the zirconium tin sulfide ZrSn2S6 in C2/m ((001)-plane biaxial strain: -2.25%) was studied in rev-vdW-DF2, where its E_strained − E_unstrained equals 10.95 meV per atom and its half-trace of the in-plane stress tensor (compression negative) equals -3.390 GPa.

ordered Ba0.5Sr0.5TiO3 in P4/mmm (uniaxially strained by +0.5% along [001]) was studied in r2SCAN+D3(BJ), where its E_strained − E_unstrained equals 0.271 meV per atom and its uniaxial stress (+ tensile, − compressive) equals 1.397 GPa.

Si3H in P-3m1 (+2% biaxial strain in (0001), no Poisson relaxation) was studied in rev-vdW-DF2, where its E_strained − E_unstrained equals 8.280 meV per atom and its half-trace of the in-plane stress tensor (compression negative) equals 3.587 GPa.

alpha-quartz silica ((0001)-plane biaxial strain: -2%) was studied in Vashishta (force field), where its E_strained − E_unstrained equals 2.440 meV per atom and its half-trace of the in-plane stress tensor (compression negative) equals -1.594 GPa.

MoRu3 intermetallic in Imm2 (uniaxial [001] strain of +1.5%, laterally clamped) was studied in PET-OMat-S (machine-learned potential), where its E_strained − E_unstrained equals 4.421 meV per atom and its uniaxial stress (+ tensile, − compressive) equals 6.456 GPa.

Within r²SCAN, BiVO4 in P4/nbm (+1.6% uniaxial strain along [100]) is found to have an E_strained − E_unstrained of 1.086 meV per atom and a uniaxial stress (+ tensile, − compressive) of 1.702 GPa.

Within GGA-PBEsol, strontium lanthanum gallate in I4mm (-1.5% biaxial strain in (100), no Poisson relaxation) is found to have an E_strained − E_unstrained of 7.546 meV per atom and a half-trace of the in-plane stress tensor (compression negative) of -6.008 GPa.

Within GGA-PBE, PbSnSTe in Pmm2 (+3% biaxial strain in the (001) plane) is found to have an E_strained − E_unstrained of 12.55 meV per atom and a half-trace of the in-plane stress tensor (compression negative) of 2.030 GPa.

Within MACE-MPA-0 (machine-learned potential), Pb4GeSeTe4 in R3m ((0001)-plane biaxial strain: +0.8%) is found to have an E_strained − E_unstrained of 0.685 meV per atom and a half-trace of the in-plane stress tensor (compression negative) of 0.412 GPa.

dolomite-type Mg0.5Cd0.5CO3 ([1-100], [0001] shear strain component = +1.8%) was studied in MACE-MPA-0 (machine-learned potential), where its E_strained − E_unstrained equals 0.403 meV per atom and its shear stress equals 0.671 GPa.

tin carbide in P6_3mc (uniaxial [1-100] strain of -2.4%, laterally clamped) was studied in PET-MAD-S 1.6 (machine-learned potential), where its E_strained − E_unstrained equals 7.751 meV per atom and its uniaxial stress (+ tensile, − compressive) equals -6.546 GPa.

Within Stillinger-Weber (force field), a two-dimensional crystal of WSeTe (uniaxially strained in-plane by +2%, normal to a shortest lattice vector, remaining dimensions unchanged) is found to have an E_strained − E_unstrained of 4.414 meV per atom and a σ2D (uniaxial, tensile positive) of 2.068 N/m.